Computed values

| Crystal | Space group | System | Method | Remark | Result |
|---|---|---|---|---|---|
| HfTiS4 (hafnium titanium sulfide) | Pmmn, orthorhombic | at p = 5 GPa | PBE | - | volume 18.5 Å³/atom |
| Ce3ZrO8 (cerium zirconium oxide) | C2/c, monoclinic | +1.2% (010) biaxial strain | PET-OMat-S (machine-learned potential) | - | total energy per atom referenced to zero strain 3.852 meV per atom; average in-plane stress (tensile positive) 3.767 GPa |
| In2GaAlSe6 (indium gallium aluminum selenide) | P-6m2, hexagonal | - | PBEsol | without LO-TO splitting | highest optical phonon frequency at Γ 352 1/cm |
| ThCr2Si2-type BaNi2As2 | - | +2% uniaxial deformation along [001] | r2SCAN | doubtful: it includes the strain energy of another functional's geometry | total energy per atom referenced to zero strain -0.155 meV per atom |
| K2TaNbO6 (potassium tantalum niobium oxide) | Fm-3m, cubic | - | PBE | doubtful | harmonic mean of the directional hole effective masses 1.524 m_e |
| CsCl-type CsH | - | [110], [001] shear strain component = +1.5% | revPBE | doubtful | CBM effective mass 0.40 m_e |
| SnSi3O8 | R3m, rhombohedral | - | HSE06 | - | theoretical minimum direct band gap 5.056 eV |
| Co-Pd-Ni compound Co3PdNi2 | P3m1, trigonal | - | MACE-MPA-0 (machine-learned potential) | - | modulus of rigidity (Hill average) 98.00 GPa; Young's modulus E in the Hill approximation 252.1 GPa; second-order elastic constant C11 344.9 GPa; second-order elastic constant C12 141.3 GPa; second-order elastic constant C13 105.8 GPa; second-order elastic constant C33 373.7 GPa |
| CdGe2HfO5 | P3m1, trigonal | - | rVV10 | - | theoretical band gap 0.19 eV |
| In4Se3S | P3m1 | - | PBE+D3(BJ) | - | formation enthalpy -0.50 eV per atom |
| Sb2S3 | - | 2D sheet, uniaxial ε = +1.6% along the shortest lattice translation | SCAN | - | theoretical minimum direct band gap 1.159 eV |
| Pb2AlNbO6 | P4/mmm | +3% uniaxial strain along [110] | PBE | - | theoretical minimum direct band gap 0.874 eV |